We ran DFT-HSE06 on Co at an interstitial site in c-elemental silicon (charge +1, spin 1, about Td symmetry, nucleus: Si with 4 Si at 2.35 to 2.36 Å, 4.52 Å from the atom with the most spin, mean of 12 alike) (remark: the isotropic part lacks core polarization) and found that its weakest principal silicon-29 hyperfine coupling is -3.07 MHz, its intermediate-magnitude principal value of the ²⁹Si hyperfine tensor is -3.20 MHz and its ²⁹Si HF tensor principal value Aii (largest in magnitude) is -4.62 MHz.